We ran r2SCAN on hexagonal ordered Sc1.5In0.5N (space group P63/mmc) and found that its E_f is -1.66 eV per atom.